First-principles data

r²SCAN run on Zr3AlC2 MAX phase, substitutional magnesium impurity at the aluminum site, 1 in 6 finished: substitution energy = 1.03 eV
PET-OMAD-S (machine-learned potential) run on Sr2Ir2InSi [P4mm], Hf substituting for Sr (9-fold site), 1 in 8 finished: substitution energy = 0.42 eV
DFT-LDA run on perovskite cadmium metastannate, substitutional gallium impurity at the tin site, 1 in 8 (remark: doubtful: it includes the strain energy of another functional's geometry) finished: substitution energy = 1.36 eV
GGA-PBEsol run on rhombohedral Y7RuI12 [R-3, no. 148], substitutional lutetium impurity at the yttrium site (6-fold site), 1 in 14 finished: substitution energy = 0.39 eV